Simulation summary

Ge on Ga's site with added H near the interface of Al2O3 on cation-terminated In0.5Ga0.5As(001) (distance into In0.5Ga0.5As from interface 1: 3.6 Å (upper cation-terminated (001) face of In0.5Ga0.5As, Al2O3 overlayer)) was studied in HSE06 hybrid DFT (remark: one site in one model; one charge is only metastable; the passivant doesn't stay bonded at the defect; includes a wider rearrangement of the stack; this method missed its lab check), where its thermodynamic charge-state transition energy (+2/+1) from the valence band top of In0.5Ga0.5As equals 1.00 eV and its thermodynamic charge-state transition energy (+2/0) from the valence band top of In0.5Ga0.5As equals 0.57 eV.